First-principles data

KFeSe₂ [C2/c, No. 15], biaxially strained by +0.75% in the (001) plane by PBEsol (remark: doubtful: the gap is so narrow that the bands may be inverted) => electron effective mass m* 2.15 m₀